We ran rev-vdW-DF2 on CuNCO (#11) (+1.5% biaxial strain in the (001) plane) and found that its reciprocal of the direction-averaged inverse hole effective mass is 1.715 m0, its ΔE vs. the undeformed cell is 0.237 meV/atom and its mean in-plane stress σ∥ (positive = tensile) is 0.266 GPa.
We ran r²SCAN on ZnHfO3 (#62) and found that its formation energy per atom is -2.91 eV/atom.
When Ti2CrCN2 (#42) (at 8 GPa) is calculated with PBEsol, the density of states within about 0.4 eV of the Fermi energy is 0.346 states/eV per atom and the largest on-site spin moment is 1.789 Bohr magnetons.
We ran PBEsol on Ge2Si11C (Imm2) (+0.8% biaxial strain in the (100) plane) and found that its atomic volume is 18.9 Å³/atom.
When W4Al3 (#139) (on the lattice of V4Al3) is calculated with r²SCAN, the density of states within about 0.2 eV of the Fermi energy is 0.515 states/eV per atom.
When Ta5Mn4Co (#123) is calculated with LDA, the density of states within about 0.2 eV of the Fermi energy is 0.528 states/eV per atom, the spin polarisation of the electronic states near the Fermi level is 10.27 % and the largest on-site spin moment is 0.959 Bohr magnetons.
We ran PBEsol on Nb2TaAu2 (#139) (remark: without LO-TO splitting) and found that its ω_max(Γ) is 208 1/cm.
When TiCo3Ni2 (#38) is calculated with PBEsol, the density of states within about 0.2 eV of the Fermi energy is 1.159 states/eV per atom, the spin polarisation of the electronic states near the Fermi level is -43.50 % and the largest on-site spin moment is 1.306 Bohr magnetons.